DFT results

Compound	System	Method	Remark	Result
methylated amorphous SiO2 (a model of SiOCH), with 2.8 Si-CH3 and 1.4 OH per nm²	reaction [C4H12NSi]* + Ru(chd)(CO)3 → [C4H12NSi]Ru(chd)(CO)2* + CO (Ru(chd)(CO)3 = tricarbonyl(1,3-cyclohexadiene)ruthenium) at a full inhibitor layer of bis(dimethylamino)dimethylsilane (bound by SiMe2(NMe2)2 + H* → SiC4H12N* + C2H7N; 0.7 per nm²), 1.45 nm² cell, gas at 10 Pa	transition-state theory on r²SCAN+rVV10	not checked against measurements; an unconfirmed saddle; one patch of a glass that a learned potential made; the slab may have a lower form; with estimated vibrations	activation energy of the reaction from the adsorbed state, from the local Arrhenius slope at 250 °C 1.88 eV; log10 of the prefactor of the reaction from the adsorbed state in s⁻¹ at 250 °C 12.7; log10[k(250 °C)/s⁻¹] for the adsorbed precursor state reacting -5.4; lg(k_rev/s⁻¹), T = 250 °C 6.4; log10 of the reaction probability per impingement at T = 250 °C -18.5
a-Si3N4 slab terminated by NH2 (4.3 nm⁻²) and NH (4.3 nm⁻²)	reaction Mo(CO)6 → Mo(CO)5* + CO at a full inhibitor layer of butylamine (bound by BuNH2 → C4H11N*; 1.7 per nm²), less one molecule per cell,, 1.16 nm² cell, gas at 10 Pa	transition-state theory on rev-vdW-DF2//r²SCAN+rVV10	not checked against measurements; its edge-sharing tetrahedra may be unusually reactive; one patch of a glass that a learned potential made; the slab has a lower form; with estimated vibrations	activation energy of the reaction from the adsorbed state, from the local Arrhenius slope at 250 °C 1.17 eV; log10[k(250 °C)/s⁻¹] for the adsorbed precursor state reacting 1.0; lg(k_rev/s⁻¹), T = 250 °C 7.4; log10 of the reaction probability per impingement at T = 250 °C -12.0
clean (110) surface of tungsten	reaction Hf(NMe2)4 → C8H23HfN4* + H* (by C-H scission; Hf(NMe2)4 = tetrakis(dimethylamido)hafnium) at a full inhibitor layer of hexanethiol (bound by HexSH → C6H13S* + ½ H2; 6.1 per nm²), 1.48 nm² cell, gas at 10 Pa	transition-state theory on rev-vdW-DF2//r²SCAN+rVV10	not checked against measurements; from a constrained structure, not a true saddle; the inhibitors move aside, over an unknown barrier; with estimated vibrations	activation energy of the reaction from the adsorbed state, from the local Arrhenius slope at 250 °C 10.87 eV; log10[k(250 °C)/s⁻¹] for the adsorbed precursor state reacting -96.2; log10 of the reaction probability per impingement at T = 250 °C -113.2